First-principles data

## rubidium indium sulfide RbIn5S8 (C2/m)
DFT (r2SCAN) results
energy separation ΔE to the next valence band: 0.10 eV

## potassium zinc manganese telluride K2Zn2MnTe4 (C2/m)
r²SCAN+rVV10 results
electron effective mass m*: 0.41 mₑ

## magnesium gallium tin arsenide MgGa2SnAs4 (I-42m)
r²SCAN+rVV10 shifted to the HSE06 gap results
long-wavelength refractive index: 3.24
electronic part of the relative permittivity (εel): 10.5
real part of the complex refractive index at 589 nm: 3.84
static electronic birefringence: 0.017
birefringence Δn at 589 nm: 0.058
direct absorption onset at α = 1 μm⁻¹: 1.24 eV

## sodium lithium tungsten sulfide NaLiWS4 (Cmcm)
r²SCAN+rVV10 results
size of the Li NMR quadrupolar coupling CQ: 0.026 MHz
highest Li NQR frequency: 0.014 MHz
principal component of the electric field gradient at the tungsten site: 3.98 ×10²¹ V/m²
quadrupole asymmetry parameter for tungsten: 0.84